DFT results

Q: What does GGA-PBEsol give for Fe4B3 (C2/c)?
A: The magnetization M is 0.89 Bohr magnetons per atom.

Q: What does PBEsol+DMFT give for Cu2BiO4 (C2/c)?
A: The largest paramagnetic-state d-shell local moment at long times is 0.323 μB and the max. d-shell μ_inst is 0.866 μB.

Task: estimate the GFN1-xTB (tight binding) result for ZrTiSe4 (P2/m).
Answer: electronic DOS in a window of about ±0.4 eV centered on the Fermi energy 1.222 states/eV per atom

Task: estimate the r²SCAN result for the (101) surface of W3RuIr2 (P4/mmm) (10.7 Å film).
Answer: nearest-neighbor distance averaged over all atoms 2.640 Å, vertical distance between the film's topmost and bottommost nuclei 9.560 Å and closest atom–atom distance 2.545 Å

Q: What does r²SCAN give for a neutral germanium monovacancy in Zr3Ti3Ge2P (P-62m) (27-atom cell)?
A: The electronic DOS in a window of about ±0.4 eV centered on the Fermi energy is 0.562 states/eV per atom.

Q: What does HSE give for Se substituting for Cl in CsClF6 (R-3m) (1 in 4)?
A: The theoretical ε(lowest unoccupied) − ε(highest occupied) is 1.978 eV, the total spin moment per cell is 1 μB and the largest local spin magnetic moment μ_spin is 0.160 μB.

Q: What does GGA-PBEsol give for antimony on the silicon site in Fe5Ga2Si (I4/mmm) (1 in 4)?
A: The unit-cell edge length a is 3.973 Å, the c lattice constant is 11.35 Å, the ⟨d⟩ from the doped site to its 8 NNs is 2.492 Å and the volumetric strain based on volume per atom is 2.559 %.

Task: estimate the SevenNet-l3i5 (machine-learned potential) result for MgAg8Sn2 (C2/m).
Answer: volume 19.3 Å^3/atom

Task: estimate the HSE result for the (11-20) facet of UBi2O6 (P-3m1) (7.7 Å film).
Answer: theoretical direct band gap 3.068 eV

Task: estimate the mBEEF result for the (100) facet of BaMgY2O5 (Immm) (7.5 Å film).
Answer: conduction band minimum below the vacuum level 1.56 eV

Q: What does HSE give for the (110) surface of ZrAuZn2 (F-43m) (9.1 Å film)?
A: The electronic DOS in a window of about ±0.2 eV centered on the Fermi energy is 0.370 states/eV per atom.

Q: What does r²SCAN give for YMnGe (P4/nmm) (remark: doubtful)?
A: The Hill-averaged shear modulus G_H is 62.74 GPa, the modulus of elasticity (Hill average) is 150.7 GPa, the c11 is 153.0 GPa, the c12 is 61.84 GPa, the c13 is 40.21 GPa and the c33 is 166.6 GPa.

Task: estimate the HSE result for antimony on the hafnium site in MgV2HfO6 (R3) (1 in 4) (remark: doubtful: it includes the strain energy of another functional's geometry).
Answer: substitution energy E_sub 7.42 eV

Task: estimate the GGA-PBEsol result for BaInGa2Ge (C2).
Answer: electronic DOS in a window of about ±0.2 eV centered on the Fermi energy 0.299 states/eV per atom

Task: estimate the HISS result for zinc on the aluminum site (12-fold site) in Ir5Al6 (C2/m) (1 in 18).
Answer: electronic DOS in a window of about ±0.4 eV centered on the Fermi energy 0.175 states/eV per atom

Q: What does SCAN give for cadmium on the aluminum site in Mo3Al2C (P4132) (1 in 8)?
A: The electronic DOS in a window of about ±0.4 eV centered on the Fermi energy is 0.596 states/eV per atom.

Q: What does HSE give for a neutral arsenic monovacancy in La2AsSe (Pmmn) (32-atom cell)?
A: The electronic DOS in a window of about ±0.4 eV centered on the Fermi energy is 0.367 states/eV per atom.

Q: What does HSE give for Ni4AuAgIn6 (P2/m)?
A: The electronic DOS in a window of about ±0.4 eV centered on the Fermi energy is 0.348 states/eV per atom.

Q: What does r²SCAN give for iron on the indium site in Pd3In (Pm-3m) (1 in 8)?
A: The electronic DOS in a window of about ±0.4 eV centered on the Fermi energy is 0.704 states/eV per atom, the near-E_F spin polarization is -4.04 %, the total spin moment per cell is 4.71 μB and the largest local spin magnetic moment μ_spin is 3.625 μB.

Q: What does rVV10 give for CoNiAl2 (P4/mmm)?
A: The magnetization M is 0.14 Bohr magnetons per atom.

Task: estimate the LDA result for germanium on the tin site in Sc5Sn3 (P63/mcm) (8.33% Ge).
Answer: electronic DOS in a window of about ±0.4 eV centered on the Fermi energy 0.788 states/eV per atom

Task: estimate the r2SCAN+SOC result for tin on the niobium site in ZrNbMoIr (F-43m) (12.5% Sn).
Answer: electronic DOS in a window of about ±0.4 eV centered on the Fermi energy 0.320 states/eV per atom

Q: What does r2SCAN+SOC give for TiNbZnSn (Pmmm)?
A: The electronic DOS in a window of about ±0.4 eV centered on the Fermi energy is 0.480 states/eV per atom.

Task: estimate the r2SCAN+SOC result for a neutral palladium monovacancy in Sr3PdGa3 (P-1) (28-atom cell).
Answer: electronic DOS in a window of about ±0.4 eV centered on the Fermi energy 0.660 states/eV per atom